crystal, system, theory, remark, result
"rearranged form of amorphous HfO2 with F, then modified (O replaced by 2 F: 1.7 per nm²)", "recoil ejection of HfF from the surface, kick along the outward normal to the group HfF as a whole, which has 1 Hf-O and 6 Hf-F bonds to the surface and whose Hf lies 1.76 Å below the highest atom, 1.19 nm² cell at 0 K, one trajectory after a recoil of 16.27 eV, the departing fragment being the kicked atoms with any ligands that hung on them, less any that have broken away", r2SCAN molecular dynamics, "may be off, as the trajectory didn't conserve energy well; a learned potential made the glass", rise of the leaving fragment at t = 14.39 fs 0.56 Å; rise of the leaving fragment at t = 28.76 fs 1.08 Å; rise of the leaving fragment at t = 43.95 fs 1.56 Å; rise of the leaving fragment at t = 63.66 fs 2.04 Å; rise of the leaving fragment at t = 88.55 fs 2.53 Å; rise of the leaving fragment at t = 115.1 fs 3.01 Å
initially clean Al(110) with 4.4 O atoms added per nm², "recoil ejection of AlO from the surface, kick along the outward normal to the group AlO as a whole with ligands that it shared with its neighbours, which has 1 Al-Al, 3 Al-O and 1 O-Al bonds to the surface and whose Al lies 0.94 Å below the highest atom, 0.90 nm² cell at 0 K, one trajectory after a recoil of 11.85 eV, the departing fragment being the kicked atoms with any ligands that hung on them, less any that have broken away", r2SCAN molecular dynamics, -, rise of the leaving fragment at t = 108.25 fs 3.51 Å; rise of the leaving fragment at t = 178.38 fs 4.00 Å; rise of the leaving fragment at t = 206.05 fs 4.54 Å; rise of the leaving fragment at t = 235.59 fs 5.04 Å; rise of the leaving fragment at t = 259.22 fs 5.52 Å